transition-state theory on rev-vdW-DF2//r²SCAN+rVV10 gives the reaction Ru(PhEt)(Et-chd) → Ru(PhEt)* + Et-chd (with further changes of bonds; Ru(PhEt)(Et-chd) = (1-ethyl-1,4-cyclohexadiene)(ethylbenzene)ruthenium) on amorphous SiO2 with 4.1 OH per nm² (1.45 nm² cell, gas at 10 Pa) (remark: this method missed its lab check on sticking probabilities; a higher saddle may lie on the way; a lower path may exist; one patch of a glass that a learned potential made; other bonds change too; the adsorbed and transition states count from slightly different forms of the surface; the adsorbed product is no minimum; the products lie above the transition state; the slab has a lower form) a log10 of the net turnover frequency in s⁻¹ at 150 °C, neglecting competing reactions of -6.8, a log10 of the net turnover frequency in s⁻¹ at 250 °C, neglecting competing reactions of -5.9, a log10 of the net turnover frequency in s⁻¹ at 350 °C, neglecting competing reactions of -5.3 and a log10 of the net turnover frequency in s⁻¹ at 450 °C, neglecting competing reactions of -4.8.
transition-state theory on r²SCAN+rVV10 gives the reaction N-H* + RuO4 → N-RuO3(OH)* on β-Si₃N₄(0001) with 6.0 OH/nm² and 6.0 NH/nm² (1.50 nm² cell, gas at 10 Pa) (remark: this method missed its lab check on sticking probabilities; a lower path may exist; the product can fall back, so it assumes a further step that takes 1 s; the slab has a lower form; with estimated vibrations) a log10 of the net turnover frequency in s⁻¹ at 150 °C, neglecting competing reactions of -27.2, a log10 of the net turnover frequency in s⁻¹ at 250 °C, neglecting competing reactions of -24.4, a log10 of the net turnover frequency in s⁻¹ at 350 °C, neglecting competing reactions of -22.4 and a log10 of the net turnover frequency in s⁻¹ at 450 °C, neglecting competing reactions of -21.0.